Task: estimate the r2SCAN result for the asymmetric 44.4° grain boundary (1 -11 5)/(-1 -1 1) (Σ21) in CsCl-type IrAl (remark: not checked against measurements).
Answer: grain boundary energy 1.55 J/m²